the loss of one H atom from adsorbed CH3C(C)C to the Ni(111) surface, leaving CH2C(C)C* and H* was studied in harmonic transition-state theory on RPBE//rev-vdW-DF2, where its log10 k_fwd (s⁻¹) at 200 °C equals -2.4, its log10 k_fwd (s⁻¹) at 300 °C equals 0.3, its log10 k_fwd (s⁻¹) at 400 °C equals 2.1 and its log10 of the reverse rate constant in s⁻¹ at 300 °C, per site at unit coverages equals 5.4.